## N dangling bond (backed by two Si) with Se in place of the N near the interface of nitrided SiO2 on Si(001), distance from interface 2 into the amorphous SiO2: 2.0 Å
HISS results
remark: one site in one model; shallow levels aren't counted
equilibrium charge state for any Fermi level position in the Si gap: 0.00 e